Computed values

1. CaSn3Se4 (space group Pm-3m): vdW-DF3-opt2 (remark: doubtful) ΔH_mix relative to SnSe (Fm-3m) and CaSe (Fm-3m) 1.519 meV per atom